Computed values

[MACE-MPA-0 (machine-learned potential)] BaCuSn3 (space group I4mm): formation energy = -0.40 eV per atom